Calculated properties

monoclinic gallium sesquioxide, r2SCAN-optimized structure by an optimally tuned hybrid with spin-orbit coupling → calculated band gap 5.12 eV [experiment: band gap = 4.9 eV (monoclinic)]